{"compound": "NTi", "space_group": "P-6m2", "method": "LDA", "remark": "doubtful: it includes the strain energy of another functional's geometry", "ΔEf [eV/atom]": -1.8, "expt.": "NTi (face-centred cubic, Fm-3m): formation enthalpy -80.5 kcal/mol"}
{"compound": "HfLiPbRh", "space_group": "F-43m", "method": "RPA@r2SCAN", "ΔEf [eV/atom]": -0.5}